Compound, Space group, Case, Functional, Result
NbWB2, P1, P1 order with 60% unlike pairs, PET-OMAD-S (machine-learned potential), cell volume per atom 10.7 A^3/atom
monoclinic SbSe₂, "C2/m, #12", initialized in the C2/m phase, SCAN0, calculated Eg 1.90 eV
Ta4Co3, P6/mmm, -, HSE06, electronic DOS in a window of about ±0.2 eV centered on the Fermi energy 0.479 states/eV per atom
tetragonal Ge₂Sn₃ZnO₆, "P4mm, #99", -, rVV10, cell volume per atom 16.9 A^3/atom